Computed values

* Al(C2H5)2Cl adsorbed on Al-terminated Al3Ta(110): optB88-vdW//rev-vdW-DF2 (remark: the same calculation in rev-vdW-DF2 missed its lab check on binding energies; some starts fell apart, so it may be short-lived) harmonic free energy of adsorption at 10 Pa (300 °C) -0.02 eV, harmonic free energy of adsorption at 10 Pa (400 °C) 0.26 eV
* In-Sb bond breaking by H2O in the water-solvated InCl2(H2O)-SbH2 cluster model of InSb, hydrolysis pathway, in pure water, 3 extra water molecules treated explicitly: r2SCAN-D4/SMD//B3LYP-D4 (remark: this method missed its lab check; includes the metal's uptake of water; the metal may hold too few waters) Gibbs energy of the product complex relative to the separated reactants (25 °C) 57.7 kJ/mol
* Ag in place of one Ti atom 4.6 Å below the Si/Ti-terminated C54-TiSi2(131) surface, axes a < b < c: rev-vdW-DF2 height of Ag above the clean surface's top atoms -4.56 Å, displacement of Ag from the lattice site 0.05 Å, distance from Ag to the nearest Si 2.62 Å, Bader charge of Ag -0.34 e, largest displacement of a host atom 0.30 Å
* tetragonal SnO2 (P42/mnm) with 3.12% of the O atoms replaced by I (1.7×10²¹ cm⁻³), neutral dopants in periodic images, cell of undoped host at r2SCAN, Cs, no SOC: HSE06 on r2SCAN geometries (remark: not checked against measurements; the host is distorted throughout the cell; another form is close in energy, and other methods may prefer it) dopant scattering potential for electrons (rms matrix element times cell volume, between states 0.82 Å⁻¹ apart and 1.90 eV from the band edge) 43 eV Å³
* amorphous oxide of In and Zn in the atomic ratio 5:1, O atom (neighbours In at 2.13 Å (which has 5 O), In at 2.21 Å (5 O), In at 2.22 Å (6 O), In at 2.23 Å (6 O)), melt-quench model no. 7, without defects, 1 eV smearing, energy calibration from the experimental ZnO peak position: LAK with a full core hole on r2SCAN geometries (remark: not checked against measurements; a learned potential made the glass) peak cross-section of the O K-edge absorption (1st of 3 peaks) 1.20 Mb, peak cross-section of the O K-edge absorption (2nd of 3 peaks) 0.76 Mb, peak cross-section of the O K-edge absorption (3rd of 3 peaks) 0.41 Mb
* Ru(CH3C(O)CHC(CH2)O)(acac)2 adsorbed on Al/Ru-terminated RuAl(110), acac: acetylacetonate: rev-vdW-DF2 shortest bond from adsorbate Ru to surface Ru 2.58 Å, shortest bond from adsorbate Ru to surface Al 2.83 Å, shortest bond from adsorbate C to surface Ru 2.21 Å, shortest bond from adsorbate O to surface Al 1.92 Å, shortest bond from adsorbate O to surface Ru 2.05 Å, longest C-C bond length within the adsorbate 1.52 Å
* amorphous SiO2 with a surface OH density of 4.1 nm⁻², band of the symmetric Si-O stretch of OH bonded to Si (one mode per cell) at the reacting site after the step O-H* + SiMe3Cl → O-SiMe3* + HCl, cell area 1.5 nm²: PBEsol (remark: not checked against measurements; one small patch, and a learned potential made the glass; the product may have lower forms) infrared intensity (per cell, field normal to the surface) 0.3 km/mol
* titanium carbide TiC (Fm-3m, cubic), interstitial Li atom: PBEsol on r2SCAN geometries (remark: not checked against measurements) solution energy (against bulk Li) 3.87 eV